Calculated properties

Within r2SCAN+rVV10, an isolated slab of 8 cation layers cleaved from bulk α-Al2O3 (corundum, R-3c) along the (01-12) plane (indexed on a 4.8 × 4.8 × 13.0 Å cell, bare) (remark: not checked against measurements) is found to have a surface stress f along the 4.75 Å cell axis (f > 0 for tension) of 0.00 N/m, a surface stress perpendicular to the 4.75 Å cell edge (tensile positive) of 1.60 N/m and a magnitude of the surface shear stress along the 4.75 Å cell edge of 0.00 N/m.